Calculated properties

Formula, Symmetry, Theory, Theoretical least direct gap [eV], Theoretical band gap with spin-orbit coupling [eV]
PtCrTaO6, P42nm, HSE, 2.66, 2.55